| formula | system | method | remark | total number of ruptured back bonds in the cell |
|---|---|---|---|---|
| rearranged bare C54-TiSi₂(001) carrying 5.1 adsorbed O per nm² | 1.57 nm² cell | r2SCAN+rVV10 | a rebuilt layer, which a real surface needn't reach | 12 |